Computed values

formula, symmetry, theory, result
Ta4BTe4, Pbam, r2SCAN, "current spin polarization (I_maj − I_min)/(I_maj + I_min) 0.00 %; lowest Drude plasma frequency in any crystal direction 0.86 eV; maximum ωp along any direction with the r2SCAN meta-GGA 2.46 eV; ρ × λ 49.7 10⁻¹⁶ Ω m²; minimum ρλ over the transport axes 22.5 10⁻¹⁶ Ω m²; resistivity × electron MFP, worst axis 137.7 10⁻¹⁶ Ω m²"
CsHf2Zr4As3Te6, #12, r2SCAN, current spin polarization (I_maj − I_min)/(I_maj + I_min) 0.00 %; lowest Drude plasma frequency in any crystal direction 0.21 eV; ħω_p (largest principal component) 3.73 eV; ρ × λ 31.5 10⁻¹⁶ Ω m²; minimum ρλ over the transport axes 20.9 10⁻¹⁶ Ω m²; vF (rms) 5.44 10⁵ m/s
KGa2F6, #216, r2SCAN, "current spin polarization (I_maj − I_min)/(I_maj + I_min) 0.00 %; lowest Drude plasma frequency in any crystal direction 2.88 eV; ħω_p (largest principal component) 2.88 eV; ρ × λ 32.6 10⁻¹⁶ Ω m²; minimum ρλ over the transport axes 32.6 10⁻¹⁶ Ω m²; resistivity × electron MFP, worst axis 32.6 10⁻¹⁶ Ω m²"
HoRuGe, #62, r2SCAN, "current spin polarization (I_maj − I_min)/(I_maj + I_min) 0.00 %; lowest Drude plasma frequency in any crystal direction 2.18 eV; ħω_p (largest principal component) 3.75 eV; ρ × λ 16.9 10⁻¹⁶ Ω m²; minimum ρλ over the transport axes 11.8 10⁻¹⁶ Ω m²; resistivity × electron MFP, worst axis 28.4 10⁻¹⁶ Ω m²"
CaZn2Si2, #139, r2SCAN, "current spin polarization (I_maj − I_min)/(I_maj + I_min) 0.00 %; lowest Drude plasma frequency in any crystal direction 3.44 eV; ħω_p (largest principal component) 4.31 eV; ρ × λ 27.4 10⁻¹⁶ Ω m²; minimum ρλ over the transport axes 25.2 10⁻¹⁶ Ω m²; resistivity × electron MFP, worst axis 33.1 10⁻¹⁶ Ω m²"
ZnAl2Ge, P4/mmm, r2SCAN, "current spin polarization (I_maj − I_min)/(I_maj + I_min) 0.00 %; lowest Drude plasma frequency in any crystal direction 11.44 eV; ħω_p (largest principal component) 11.68 eV; ρ × λ 5.9 10⁻¹⁶ Ω m²; minimum ρλ over the transport axes 5.8 10⁻¹⁶ Ω m²; resistivity × electron MFP, worst axis 6.1 10⁻¹⁶ Ω m²"
Ta7Nb11Te24, #10, r2SCAN, "current spin polarization (I_maj − I_min)/(I_maj + I_min) -8 %; lowest Drude plasma frequency in any crystal direction 1.27 eV; maximum ωp along any direction with the r2SCAN meta-GGA 2.22 eV; ρ × λ 39.9 10⁻¹⁶ Ω m²; minimum ρλ over the transport axes 28.1 10⁻¹⁶ Ω m²; resistivity × electron MFP, worst axis 77.9 10⁻¹⁶ Ω m²"
KTa2RuTe3, Pm, r2SCAN, "current spin polarization (I_maj − I_min)/(I_maj + I_min) 0.00 %; lowest Drude plasma frequency in any crystal direction 0.33 eV; maximum ωp along any direction with the r2SCAN meta-GGA 2.65 eV; ρ × λ 48.5 10⁻¹⁶ Ω m²; minimum ρλ over the transport axes 17.8 10⁻¹⁶ Ω m²; resistivity × electron MFP, worst axis 782.0 10⁻¹⁶ Ω m²"
Nb2S, #123, r2SCAN, "current spin polarization (I_maj − I_min)/(I_maj + I_min) 0.00 %; lowest Drude plasma frequency in any crystal direction 1.75 eV; ħω_p (largest principal component) 4.04 eV; ρ × λ 18.1 10⁻¹⁶ Ω m²; minimum ρλ over the transport axes 13.5 10⁻¹⁶ Ω m²; resistivity × electron MFP, worst axis 56.6 10⁻¹⁶ Ω m²"
Er3Si5, #189, r2SCAN+rVV10, "current spin polarization (I_maj − I_min)/(I_maj + I_min) 0.00 %; vF (rms) 5.53 10⁵ m/s; lowest Drude plasma frequency in any crystal direction 3.37 eV; ρ × λ 24.1 10⁻¹⁶ Ω m²; minimum ρλ over the transport axes 20.2 10⁻¹⁶ Ω m²; resistivity × electron MFP, worst axis 26.7 10⁻¹⁶ Ω m²"
K4Pt, #166, r2SCAN+rVV10, "current spin polarization (I_maj − I_min)/(I_maj + I_min) 0.00 %; vF (rms) 4.35 10⁵ m/s; lowest Drude plasma frequency in any crystal direction 1.70 eV; ρ × λ 58.9 10⁻¹⁶ Ω m²; minimum ρλ over the transport axes 53.3 10⁻¹⁶ Ω m²; resistivity × electron MFP, worst axis 74.6 10⁻¹⁶ Ω m²"
Pd2Ga2Al, #164, r2SCAN, "current spin polarization (I_maj − I_min)/(I_maj + I_min) 0.00 %; lowest Drude plasma frequency in any crystal direction 5.20 eV; ħω_p (largest principal component) 6.15 eV; ρ × λ 14.5 10⁻¹⁶ Ω m²; minimum ρλ over the transport axes 13.3 10⁻¹⁶ Ω m²; resistivity × electron MFP, worst axis 17.7 10⁻¹⁶ Ω m²"
PtZn4, #87, r2SCAN, "current spin polarization (I_maj − I_min)/(I_maj + I_min) 0.00 %; lowest Drude plasma frequency in any crystal direction 6.34 eV; ħω_p (largest principal component) 6.68 eV; ρ × λ 12.7 10⁻¹⁶ Ω m²; minimum ρλ over the transport axes 12.3 10⁻¹⁶ Ω m²; resistivity × electron MFP, worst axis 13.5 10⁻¹⁶ Ω m²"
Li5Ir4H, #194, r2SCAN+rVV10, current spin polarization (I_maj − I_min)/(I_maj + I_min) 0.00 %; vF (rms) 6.95 10⁵ m/s; lowest Drude plasma frequency in any crystal direction 0.24 eV; ρ × λ 9.0 10⁻¹⁶ Ω m²; minimum ρλ over the transport axes 6.0 10⁻¹⁶ Ω m²; ħω_p (largest principal component) 8.46 eV
ReMnB2, #38, r2SCAN, "current spin polarization (I_maj − I_min)/(I_maj + I_min) 0.00 %; lowest Drude plasma frequency in any crystal direction 3.80 eV; ħω_p (largest principal component) 4.01 eV; ρ × λ 13.6 10⁻¹⁶ Ω m²; minimum ρλ over the transport axes 13.4 10⁻¹⁶ Ω m²; resistivity × electron MFP, worst axis 13.8 10⁻¹⁶ Ω m²"
CaCu4P2, P42/mnm, r2SCAN, "current spin polarization (I_maj − I_min)/(I_maj + I_min) 0.00 %; lowest Drude plasma frequency in any crystal direction 2.45 eV; ħω_p (largest principal component) 3.93 eV; ρ × λ 31.2 10⁻¹⁶ Ω m²; minimum ρλ over the transport axes 19.0 10⁻¹⁶ Ω m²; resistivity × electron MFP, worst axis 46.0 10⁻¹⁶ Ω m²"
Tm11S14, #2, r2SCAN, "current spin polarization (I_maj − I_min)/(I_maj + I_min) 0.00 %; lowest Drude plasma frequency in any crystal direction 3.07 eV; ħω_p (largest principal component) 3.61 eV; ρ × λ 26.3 10⁻¹⁶ Ω m²; minimum ρλ over the transport axes 23.5 10⁻¹⁶ Ω m²; resistivity × electron MFP, worst axis 31.3 10⁻¹⁶ Ω m²"
Ge4S5, #164, r2SCAN+rVV10, "current spin polarization (I_maj − I_min)/(I_maj + I_min) 0.00 %; vF (rms) 4.42 10⁵ m/s; lowest Drude plasma frequency in any crystal direction 2.13 eV; ρ × λ 30.4 10⁻¹⁶ Ω m²; minimum ρλ over the transport axes 25.6 10⁻¹⁶ Ω m²; resistivity × electron MFP, worst axis 48.6 10⁻¹⁶ Ω m²"
Al4Si, #87, r2SCAN, "current spin polarization (I_maj − I_min)/(I_maj + I_min) 0.00 %; lowest Drude plasma frequency in any crystal direction 11.30 eV; ħω_p (largest principal component) 11.39 eV; ρ × λ 5.5 10⁻¹⁶ Ω m²; minimum ρλ over the transport axes 5.5 10⁻¹⁶ Ω m²; resistivity × electron MFP, worst axis 5.5 10⁻¹⁶ Ω m²"
cubic perovskite KBiO3, #221, r2SCAN, "current spin polarization (I_maj − I_min)/(I_maj + I_min) 0.00 %; lowest Drude plasma frequency in any crystal direction 2.52 eV; ħω_p (largest principal component) 2.52 eV; ρ × λ 34.8 10⁻¹⁶ Ω m²; minimum ρλ over the transport axes 34.8 10⁻¹⁶ Ω m²; resistivity × electron MFP, worst axis 34.8 10⁻¹⁶ Ω m²"
ScTe, #225, r2SCAN+rVV10, "current spin polarization (I_maj − I_min)/(I_maj + I_min) 0.00 %; vF (rms) 5.98 10⁵ m/s; lowest Drude plasma frequency in any crystal direction 5.19 eV; ρ × λ 11.3 10⁻¹⁶ Ω m²; minimum ρλ over the transport axes 11.3 10⁻¹⁶ Ω m²; resistivity × electron MFP, worst axis 11.3 10⁻¹⁶ Ω m²"
PdAu3H, #129, r2SCAN, "current spin polarization (I_maj − I_min)/(I_maj + I_min) 0.00 %; lowest Drude plasma frequency in any crystal direction 6.49 eV; ħω_p (largest principal component) 6.97 eV; ρ × λ 11.1 10⁻¹⁶ Ω m²; minimum ρλ over the transport axes 10.4 10⁻¹⁶ Ω m²; resistivity × electron MFP, worst axis 12.9 10⁻¹⁶ Ω m²"
Ca5AsS4, I4/m, r2SCAN+rVV10, "current spin polarization (I_maj − I_min)/(I_maj + I_min) -95 %; vF (rms) 1.95 10⁵ m/s; lowest Drude plasma frequency in any crystal direction 0.92 eV; ρ × λ 57.6 10⁻¹⁶ Ω m²; minimum ρλ over the transport axes 28.1 10⁻¹⁶ Ω m²; resistivity × electron MFP, worst axis 121.4 10⁻¹⁶ Ω m²"
WC-type HfS, P-6m2, r2SCAN, "current spin polarization (I_maj − I_min)/(I_maj + I_min) 0.00 %; lowest Drude plasma frequency in any crystal direction 0.93 eV; ħω_p (largest principal component) 1.19 eV; ρ × λ 201.3 10⁻¹⁶ Ω m²; minimum ρλ over the transport axes 179.5 10⁻¹⁶ Ω m²; resistivity × electron MFP, worst axis 214.4 10⁻¹⁶ Ω m²"